Computed values

formula & system & theory & remark & result \\
\hline
gaseous SbH2(NMe2) & name: (dimethylamido)dihydridoantimony & B2GP-PLYP-D3(BJ)//ωB97X-D3(BJ) & not checked against measurements & vertical ionization energy 8.30 eV; adiabatic ionization energy 7.56 eV \\
gaseous Ru(allyl)(CO)3 & name: (allyl)tricarbonylruthenium & r2SCAN-D4//ωB97X-D3(BJ) & not checked against measurements & vertical ionization energy 7.49 eV; adiabatic ionization energy 6.92 eV; vertical electron affinity 1.60 eV; adiabatic electron affinity 2.13 eV; anion vertical detachment energy 2.69 eV \\
gaseous SiO & name: silicon monoxide & ωB97M-V//ωB97X-D3(BJ) & - & vertical ionization energy 11.51 eV; adiabatic ionization energy 11.50 eV \\
gaseous Co(CO)(NO)(CNMe) & name: carbonyl(methyl isocyanide)(nitrosyl)cobalt & ωB97M-V//ωB97X-D3(BJ) & spin-contaminated & vertical ionization energy 6.81 eV \\